Computed values

The (100) surface of NbBr4 (C2/m) (ending in Br over Br and 2 Br) was studied in r2SCAN+rVV10, where its surface energy equals 0.1 J/m².